1. Zr4PtSi4 (zirconium platinum silicide) (C2/m): HSE12s computed VBM–CBM gap 0.00 eV
2. Ag-Pd compound Ag7Pd2 (I4/mmm): r2SCAN (remark: doubtful) mean density of states in a window of roughly ±0.2 eV centred on E_F 0.299 states/eV per atom
3. Ba2CoAgN2 (barium cobalt silver nitride) (Pmmm): PET-OMat-S (machine-learned potential) G_VRH 30.23 GPa, polycrystalline Young's modulus (Hill) 79.60 GPa, ω_max(Γ) of the simulation cell 713.1 1/cm, polycrystalline Poisson's ratio ν (Hill average) 0.317, polycrystalline longitudinal sound velocity 4.248 km/s, isotropic aggregate V_S 2.201 km/s
4. Na2MgCdF6 (R3): LDA m_e* 0.65 m0
5. CdCo2AsP (I4mm): PBEsol+DMFT computed VBM–CBM gap 0.00 eV
6. MoPt3Si5 (molybdenum platinum silicide) (P3m1): r2SCAN volume 16.3 Å^3/atom
7. C15 PuNi2 (Fd-3m): optPBE-vdW mean density of states in a window of roughly ±0.2 eV centred on E_F 2.522 states/eV per atom, spin polarisation of the electronic states near the Fermi level 80.37 %, largest atomic spin magnetic moment 5.035 Bohr magnetons
8. Pb2SnI6 (R-3m): r2SCAN+rVV10 mass per unit volume 5.686 g cm⁻³, mean nearest-neighbor separation 3.223 angstrom, length of lattice vector a 4.537 angstrom, c lattice constant 63.63 angstrom, mean distance d_avg of the 6 nearest atoms from the Pb site 3.236 angstrom
9. KHg4Bi3 (P4/mmm), -3% biaxial strain in the (001) plane: PBEsol (remark: doubtful) mean density of states in a window of roughly ±0.2 eV centred on E_F 0.471 states/eV per atom
10. Sc3GaAl2N6 (Cm), +1.6% uniaxial strain along [001], other dimensions held: PBEsol computed minimum direct band gap 2.563 eV
11. LiZrNO (Pmmn): r2SCAN-L m_e* 0.74 m0
12. Au-Pd-In compound Au7Pd2In2 (Immm): PBEsol volume 17.8 Å^3/atom